Simulation summary

Compound & Symmetry & Method & Result \\
\hline
Y5AlSb6 & R3 & MACE-MPA-0 (machine-learned potential) & shear modulus (Hill average) 16.85 GPa; Young's modulus (Hill average) 45.35 GPa; elastic constant C11 81.13 GPa; elastic constant C12 57.40 GPa; elastic constant C13 16.49 GPa; elastic constant C33 99.76 GPa \\
Ag2Pb2Se3 & C2/m & DFT-PBEsol & shear modulus (Hill average) 14.19 GPa; Young's modulus (Hill average) 36.99 GPa; Poisson's ratio (Hill average) 0.303; longitudinal speed of sound in a polycrystal 2.460 km/s; transverse speed of sound in a polycrystal 1.307 km/s; elastic Debye temperature 149.2 K \\